With r2SCAN, we obtain for neodymium(III) tungstate (C2/c) a bulk modulus K of 70 GPa.
With r2SCAN, we obtain for Ta5B2As (I4/mcm) a bulk modulus K of 255 GPa.
Calculations on Sr2Pd4As3P (P-4m2) with r2SCAN yield a bulk modulus K of 97 GPa.
Calculations on C12H36Cl3CrO6S6 (R-3) with r2SCAN+rVV10 yield a bulk modulus K of 14 GPa.
Calculations on MoMnSb (F-43m) with r2SCAN yield a bulk modulus K of 154 GPa.
Calculations on Ti2MoFe5B2 (P4/mbm) with r2SCAN yield a bulk modulus K of 273 GPa.
With r2SCAN, we obtain for ZrSn2 (P6_222) a bulk modulus K of 97 GPa.
Calculations on La3CoSn (P-1) with r2SCAN yield a bulk modulus K of 44 GPa.